First-principles data

compound & case & theory & remark & result \\
\hline
Si0.5Ge0.5(100)-(2×1), with one H on each dimer atom & reaction Ge-H* + HfCl4 → Ge-HfCl3* + HCl, 1.22 nm² cell & rev-vdW-DF2//r2SCAN+rVV10 & r2SCAN+rVV10 missed its lab check on barriers; one random arrangement of the alloy & surface reaction barrier starting from the adsorbed state 1.37 eV; E$_{TS}$ relative to the separated reactants 0.93 eV \\
clean TiN(100) surface & reaction Ru(chd)(CO)3 → Ru(chd)(CO)2* + CO* (Ru(chd)(CO)3 = tricarbonyl(1,3-cyclohexadiene)ruthenium) at a full inhibitor layer of acetic acid (bound by AcOH → C2H3O2* + ½ H2; 5.6 per nm²), 1.78 nm² of surface per supercell & rev-vdW-DF2//r2SCAN+rVV10 & not checked against measurements; from a constrained structure, not a true saddle; its electronic state is in doubt & surface reaction barrier starting from the adsorbed state 3.83 eV \\
chlorine-terminated Si(111) surface & reaction GeH4(g) + Cl* → GeH3* + HCl(g) (exchange with a surface group; the two bonds swap partners) at a surface Si atom, simulation box cross-sectional area: 1.15 nm2 & r2SCAN+rVV10 & not checked against measurements & E$_{act}$ (adsorbed reactants → TS) 3.22 eV; TS energy relative to isolated reactants 3.08 eV; reverse barrier height measured from the adsorbed product state 2.74 eV; overall ΔE‡ including the desorption step (greatest rise from any state to any that follows it) 3.22 eV \\
AlN(0001) with 3/4 ML NH$_{2}$ and 1/4 ML NH$_{3}$ on the top-layer Al atoms & reaction N-H* + Hf(MeCp)2Me2 → N-Hf(MeCp)Me2* + MeCpH (Hf(MeCp)2Me2 = dimethylbis(methylcyclopentadienyl)hafnium), 1.00 nm² of surface per supercell & rev-vdW-DF2//r2SCAN+rVV10 & r2SCAN+rVV10 missed its lab check on barriers; a higher saddle may lie on the way; a lower path may exist; crowded by its periodic images; the polar slab has an unscreened field & surface reaction barrier starting from the adsorbed state 2.63 eV; E$_{TS}$ relative to the separated reactants 1.98 eV \\